DFT results

At the r2SCAN meta-GGA level, Sn replacing In, plus added F, near the interface of an amorphous HfO2 layer on amorphous In2O3 (a-In2O3 side of interface 1, d = 3.0 Å) (remark: one site in one model; includes a wider rearrangement of the stack; not checked against measurements) shows a F binding energy with E_F at the valence band edge of a-In2O3 (free-atom reference, positive = bound) of 1.84 eV. At the PBEsol on HSE06 geometries level, an O vacancy (charge 0; 2.3 Å into the amorphous SiO2 from the interface at the C face (000-1) of 4H-SiC; nearest its centre are Si at 1.4 Å, Si at 1.4 Å and O at 2.4 Å) in a stack of SiO2 (nitrided) on SiC (4H polytype, polar planes) (remark: atoms' shifts narrowly missed their lab check; one small model of the interface) shows an initial-state contribution to the defect-induced N 1s binding-energy shift of an atom 3.7 Å from the defect's center of 0.02 eV and an initial-state contribution to the defect-induced Si 2p binding-energy shift of an atom 4.0 Å from the defect's center of 0.06 eV. According to HSE06 ΔSCF on r2SCAN geometries, a Zn atom (neighbours O at 1.85, 1.93, 2.05 and 2.09 Å; nearest metal Ga at 2.68 Å) in a-Ga-Zn-O (cation ratio Ga:Zn = 2:1) (defect-free quenched configuration #8) (remark: not checked against measurements; a learned potential made the glass) has an E_B(Zn 2p) − ⟨E_B(Zn 2p, defect-free film)⟩ of -0.19 eV. According to r2SCAN meta-GGA, tin segregated at the Ru(0001)∥O-terminated α-quartz SiO2(0001) coincidence interface (substituting at the most open Ru lattice site, areal density one solute per 0.82 nm², 13:4 cell matching, rotation angle 13.9°, SiO2 in-plane strains of -0.9% and -0.9%) (remark: not checked against measurements; an idealized interface, with no sites tried inside the SiO2) has a solute segregation energy, referenced to a substitutional site in bulk Ru (negative values favour segregation) of -1.38 eV. At the RPBE//rev-vdW-DF2 level, SiH3CH3* → CH3* + SiH3* on NbSi2(10-12) with Si termination and a CH3O precoverage of 7.8 per nm² (simulation cell of 1.53 nm² in the surface plane) (remark: the surface itself rearranges; the layer rearranges into a higher form than its reference, and a lower one may exist; only an estimate, as no saddle converged) shows a reverse activation barrier from the separately adsorbed products of 1.62 eV and a transition-state energy relative to the gas-phase reactant of 3.67 eV. At the LAK on r2SCAN geometries level, α-Ga2O3 (R-3c) doped with Mo on 1.56% of the Ga sites (6.5×10²⁰ cm⁻³) (periodic neutral impurities, r2SCAN lattice of the undoped host, spin-orbit coupling neglected) (remark: not checked against measurements) shows an Ω_cell × rms electron–dopant matrix element M_kk′ for k and k′ 0.59 Å⁻¹ apart at 1.04 eV from the band edge of 34 eV Å³. According to PBEsol on r2SCAN geometries, an added La atom in a-Ru72B28 (relaxed from the largest voids, site-averaged) (remark: not checked against measurements; a learned potential made the glass; some hops end in hardly any well; other atoms move most in some hops) has a transition-state solution energy for the easiest hop, relative to bulk lanthanum of 3.68 eV. According to PBEsol on HSE06 geometries, a Cl–H defect pair (Cl_O–H_i) in monoclinic zirconia (charge -1, spin 1/2, on the O site with 3 Zr at a mean 2.09 Å, about C1 symmetry, nucleus: Zr with 6 O at 2.12 to 2.30 Å and 1 Cl at 2.47 Å, with the most spin) has a spin-up minus spin-down electron count in the atom's Voronoi cell of 0.314 electrons. At the HSE06 hybrid DFT level, the oxygen vacancy (V_O) close to the interface of indium-terminated InP(001) with Al2O3 (5.8 Å into the amorphous Al2O3 from interface 1, the upper cation-terminated (001) face of InP against Al2O3, at a site bonded to 3 Al) (remark: one site in one model; one charge is only metastable; a nearby site is lower; a lower state of another sort isn't counted; not converged with the cell's size; a lower structure may be missing; this method missed its lab check) shows an ε(+2/+1) − E_VBM, InP of 2.48 eV, an energy from the +2/+1 defect transition level up to the InP CBM of -1.16 eV, a (+2/+1) charge transition level above the a-Al2O3 VBM of 3.93 eV, a trap level (+2/+1) below E_C of a-Al2O3 of 1.51 eV, an ε(+2/0) − E_VBM, InP of 2.19 eV and an energy from the +2/0 defect transition level up to the InP CBM of -0.87 eV. At the r2SCAN meta-GGA level, an O atom (bonded to 3 In and 1 Zn; 3.93 Å from the defect) at interstitial H (charge -1; as a hydroxyl; nearest metals Zn at 2.5 Å, In at 2.6 Å, In at 2.6 Å, In at 2.7 Å and In at 3.1 Å) in a-In-Zn-O (cation ratio In:Zn = 5:1) (remark: not checked against measurements; a learned potential made the glass; it may ionize in a larger cell; metals trap two of the electrons, and in HSE06 such forms are almost never as stable as charge +1; includes a lasting rearrangement of the glass; without the cell's charged background, about 0.2 eV higher per unit of positive charge; with the core hole its sign may differ) shows an O 1s binding energy shift without final-state effects, relative to the O average in the defect-free film of 0.32 eV and an initial-state O 1s core-level binding energy shift relative to the same atom in the defect-free structure of -0.12 eV. At the LAK on r2SCAN geometries level, an In atom (bonded to 6 O; 3.91 Å from the defect) at interstitial H (charge -1; as H on metal; nearest metals Zn at 1.6 Å, In at 1.9 Å, In at 3.1 Å, In at 3.3 Å and Zn at 3.5 Å) in amorphous indium gallium zinc oxide with an atomic ratio of In:Ga:Zn = 2:1:3 (remark: such values missed their lab check, which had only other elements; a learned potential made the glass; usually not the lowest form at this charge; the sign means little, as η is near 1) shows a C_Q(¹¹⁵In) of -187 MHz. According to PBEsol ΔSCF on r2SCAN+rVV10 geometries, an N atom (in C4H11GaN2; bonded to 2 C and Ga; accepting an H bond from O; one of 2 alike) of the adsorbed product of the step O-Ga(NMe2)2* + H → O-Ga(NMe2)(NMeCH2)* + H2 (earlier: Ga(NMe2)3 monomer binds at O-H and loses NMe2 as HNMe2) on low-cristobalite SiO2 (101) facet terminated by single silanols at 4.9/nm² (coverage = 0.61/nm2) (remark: not checked against measurements; the product may have lower forms) has a core-level N 1s binding-energy shift (relative to N bonded to 2 C and Ga in gaseous Ga(NMe2)3) of 0.76 eV. At the HSE06 on r2SCAN geometries level, a Zn atom (bonded to 5 O; to 4 O without the defect; 3.97 Å from the defect) at interstitial H (charge -1; as H on metal; nearest metals Zn at 1.6 Å, Ga at 1.8 Å, In at 3.1 Å, In at 3.3 Å and In at 3.3 Å) in amorphous indium gallium zinc oxide with an atomic ratio of In:Ga:Zn = 3:1:1 (remark: such values missed their lab check; a learned potential made the glass; usually not the lowest form at this charge) shows a ⁶⁷Zn NMR quadrupolar coupling parameter C_Q of 18.5 MHz. According to r2SCAN meta-GGA, a single interstitial Mo atom in a-SiBCN:H with 8% H (charge state 0, averaged over cells) (remark: the glass is a bond-switching model; an electronic state is unsure; a saddle is unconfirmed) has a deformation energy of the glass at the diffusion transition state of 6.40 eV. At the DFT (PBEsol) level, the band of the symmetric N-C stretch of CH3 bonded to N (mixed with the rock of CH3 bonded to N; one mode per cell) at the reacting site after the step Si-H* + Mo(NtBu)2(NMe2)2 → Si-Mo(NtBu)2(NMe2)* + HNMe2 on hydrogen-terminated silicon (100)-(2×1) with one hydrogen atom at each end of every dimer (lateral cell size 1.2 nm²) (remark: not checked against measurements; the product may have lower forms) shows a surface-normal component of the infrared intensity per cell of 2.8 km/mol. According to ωB97M-V//r2SCAN+rVV10, the ligand transfer F* + GaCl3 → Cl* + GaFCl2, which hands Cl to a top Al atom (originally bonded to 2 O and 2 F) on fluorinated α-Al2O3(0001), with 10.2 F per nm² (1.37 nm² cell) (remark: r2SCAN+rVV10 missed its lab check on barriers; a higher saddle may lie on the way; the starting site has a lower form) has an activation energy E_a, referenced to the adsorbed state of 0.42 eV, a transition state energy with respect to the separated reactants of -0.70 eV and a reverse activation energy from the adsorbed products of 0.22 eV. At the optB88-vdW//rev-vdW-DF2 level, Cp adsorbed on Al-terminated Ni2Al3(10-11) (remark: the same calculation in rev-vdW-DF2 missed its lab check) shows a formation energy relative to CH4(g) and H2(g) of 4.22 eV. At the r2SCAN ΔSCF level, F on O's site next to Zn on Ga's site in β-Ga2O3 (C2/m) (charge 0, on the O site with 3 Ga at 1.84 to 1.94 Å and the Ga site with 4 O at 1.84 to 1.87 Å, atom: Zn with 3 O at 1.87 to 1.90 Å and 1 F at 2.09 Å, part of the defect) (remark: such values missed their lab check, which had only other elements) shows a ΔE_B(Zn 2p) relative to Zn_Ga (q = -1) of 0.98 eV, an initial-state Zn 2p binding-energy shift with respect to the Zn_Ga defect with charge -1 of 1.22 eV and a final-state relaxation contribution to the Zn 2p BE shift (reference: Zn on the Ga sublattice at charge -1) of -0.24 eV. At the DD-r2SCAN level, N on O's site next to a vacancy of Zn in wurtzite ZnO (P63mc) (net spin 1 μB at charge +2 and 2 μB at charge +1) (remark: one charge is never the lowest (negative U); the same atoms are lower as another defect; it has rearranged away from the named sites; one vibration describes it poorly; such values missed their lab check) shows an effective phonon energy at charge +2, +2/+1 configuration coordinate of 61 meV and an effective phonon energy at charge +1, +2/+1 configuration coordinate of 25 meV. At the DFT (PBEsol) level, a Ti interstitial defect (Ti_i) in cubic scandium oxide (in the lowest-energy configuration along its migration path) (remark: the supercell may bias an open shell's anisotropy; not checked against measurements) shows a lowest principal value of the defect elastic dipole, q = +2, Fermi energy at the valence-band maximum (expansion positive) of 11.1 eV, an intermediate principal value of the force dipole tensor (elastic dipole, positive for dilation of the crystal) in the +2 charge state, E_F at the valence band top of 11.1 eV and a highest elastic dipole principal value for the defect with charge +2, Fermi level at the top of the valence band (expansion positive) of 14.7 eV. According to HSE06 on r2SCAN geometries, an O atom (neighbours Ga at 1.89 Å (which has 4 O), Ga at 2.00 Å (5 O), Ga at 2.01 Å (4 O), In at 2.43 Å (6 O); 2.69 Å from the defect) at an O vacancy holding one H (charge 0; as H on metal; the missing O was bonded to 2 Ga; nearest metals Ga at 1.7 Å, Ga at 2.1 Å, Ga at 2.7 Å, Zn at 2.8 Å and Zn at 3.1 Å) in amorphous indium gallium zinc oxide with an atomic ratio of In:Ga:Zn = 1:4:1 (remark: a learned potential made the glass; it may ionize in a larger cell; this form is never the stable one in HSE06) has a s-orbital spin population in the atom's PAW sphere of 0.009 electrons and a p-orbital spin population in the atom's PAW sphere of 0.035 electrons. According to HSE06 ΔSCF on r2SCAN geometries, a Ta–Y defect pair (Ta_Hf–Y_Zr) in HZO (HfZrO4) (Pc, monoclinic) (polar orthorhombic phase, Hf and Zr in alternate (001) planes, charge 0, atom: Y with 8 O at 2.19 to 3.05 Å, part of the defect) (remark: such values missed their lab check, which had only other elements) has a ΔE_B(Y 3d) relative to Y_Hf (q = -1) of 0.27 eV. At the HSE06 hybrid DFT level, Cl on the O site (Cl_O) in bixbyite yttrium oxide (charge -1, spin 1, about C1 symmetry, nucleus: Y with 5 O at 2.17 to 2.38 Å and 1 Cl at 2.64 Å, 3.96 Å from the atom with the most spin) (remark: hardly checked against measurements for such a metal; the orbital term is left out, and may be large; the isotropic part lacks core polarization) shows a smallest-magnitude principal component of A(⁸⁹Y) of -34.2 MHz, an yttrium-89 principal hyperfine coupling of intermediate magnitude of -34.5 MHz and a ⁸⁹Y HFC principal value (largest in magnitude) of -40.0 MHz. According to r2SCAN+rVV10, the reaction Si-Si + HCl → Si-Cl + H-Si of one molecule with one Si-Si bond in amorphous SiO_x network with stoichiometry x = 1.75 (represented by Si40O70) (in the reacted configuration of a chosen 2.38 Å Si–Si bond whose attacked Si is bonded to 3 O and 1 Si and whose leaving Si is bonded to 3 O and 1 Si at 107°, 108° and 118° to it) (remark: the glass is a bond-switching model) has a Si···Si separation between the attacked centre and the departing atom of 3.41 Å, a Si···Cl separation of the attacked centre and the guest molecule's Cl of 2.04 Å, a d(Cl_molecule–H_transferred) of 2.68 Å and an internuclear distance r from the migrating H to the leaving-group Si of 1.44 Å. According to harmonic transition-state theory on rev-vdW-DF2, bond scission in Ta(CH3)3Cl2* to give Ta(CH3)2Cl2* and CH3* on Si-terminated TaSi2(10-12) with a pre-existing H adlayer of 13.8 atoms per nm² (simulation cell of 1.53 nm² in the surface plane) (remark: this method missed its lab check on clean surfaces' barriers; the surface itself rearranges; may be too fast, as any rise to the separated fragments isn't counted) has a log10 k_f(200 °C) in s⁻¹ of 1.4, a log10 k_f(300 °C) in s⁻¹ of 3.1, a log10 k_f(400 °C) in s⁻¹ of 4.3 and a base-10 logarithm of the reaction probability per incident gas molecule at 300 °C, if not blocked by the layer of -9.7. According to harmonic transition-state theory on rev-vdW-DF2, the reaction Co(tmeda)Cl2* → Co(tmeda)Cl* + Cl* on Si-terminated CoSi2(111) precovered with 5.4 CH3 per nm² (1.49 nm² cell, tmeda: tetramethylethylenediamine) (remark: this method missed its lab check on clean surfaces' barriers; the surface itself rearranges; the barrier may be too low, as DFT didn't follow the whole path; may be too fast, as any rise to the separated fragments isn't counted) has a log10 k_f(200 °C) in s⁻¹ of 12.1, a log10 k_f(300 °C) in s⁻¹ of 12.2 and a log10 k_f(400 °C) in s⁻¹ of 12.2. At the LAK on r2SCAN geometries level, a Ga atom (bonded to 4 O; 2.81 Å from the defect) at interstitial H (charge -1; as H on metal; nearest metals In at 1.8 Å, In at 2.0 Å, Ga at 2.8 Å, Ga at 2.8 Å and In at 3.2 Å) in a-In-Ga-O (cation ratio In:Ga = 1:5) (remark: such values missed their lab check; a learned potential made the glass; usually not the lowest form at this charge; includes a lasting rearrangement of the glass) shows a NQCC C_Q for Ga-71 of -18.2 MHz. According to LDA on r2SCAN+rVV10 geometries, a free-standing (100) film of 6 cation layers cut from polar orthorhombic (Pca21) Hf0.5Zr0.5O2 (polar axis c, Hf and Zr in alternate planes, 1×2 cell, bare, doped with 2 Nd for Hf and 1 O vacancy per 51 Å² cell, dopants in the outermost cation layer at the face with the lower vacuum level before doping) (remark: not checked against measurements; the doped film is only metastable) has a Nd substitution energy, hexagonal Nd2O3 consumed and monoclinic HfO2 produced of -0.308 eV per Nd and a doping-induced change in the work function difference between faces (initially higher vacuum-level face minus initially lower) of 1.63 eV. At the RPBE on r2SCAN geometries level, Co diffusion by exchange with a vacancy in orthorhombic titanium monosilicide (TiSi) (Pnma, orthorhombic) (substituting for Ti, with an Ti vacancy partner, cell setting b < c < a) (remark: the same calculation in r2SCAN missed its lab check) shows an activation energy of diffusion at a fixed vacancy concentration of 2.63 eV. At the r2SCAN+rVV10 on rev-vdW-DF2 geometries level, an ordered monolayer of the alkyne C8H6 (R-C≡CH → RCC* + ½ H2, R = phenyl) on pristine NiAl(110) (packing density 3.46 molecules/nm², 2 per supercell) (remark: not checked against measurements) shows a reaction energy per molecule relative to the uncoated surface and gas-phase molecules (negative = favorable) of -1.72 eV and a substrate workfunction (WF) before SAM deposition of 4.88 eV. At the RPBE//rev-vdW-DF2 level, AlCl3* → AlCl2* + Cl* on Al/Sc-terminated Al3Sc(111) with 2.5 acac per nm² (2.03 nm² cell, acac: acetylacetonate) (remark: the barrier may be too high, as the path starts above the reactants' lowest state; the clean surface's cell may differ in width) shows a transition-state energy relative to that on the clean surface, both referenced to the gas phase of 0.29 eV. According to optB88-vdW on rev-vdW-DF2 geometries, an ordered monolayer of the phosphonic acid C2H7O3P (R-PO(OH)2 → RPO3H* + ½ H2, R = ethyl) on adsorbate-free Ta(110) surface (packing density 5.21 molecules/nm², 2 per supercell) (remark: not checked against measurements) has a reaction energy per molecule relative to the uncoated surface and gas-phase molecules (negative = favorable) of -3.20 eV.